Simulation summary

| Crystal | System | Theory | Remark | Ru 3d5/2 CLS relative to the substrate component [eV] |
|---|---|---|---|---|
| pristine RuAl(110) | surface Ru atom (bonded to 6 Al and 4 Ru, and to Ti of the adsorbate; 0.1 Å below the adsorbate-free surface's top heavy atom) beside intact adsorbed TiF4, at a coverage of 1.00/nm² | RPBE ΔSCF on r2SCAN+rVV10 geometries | its lab check passed, but had no case like this | 0.16 |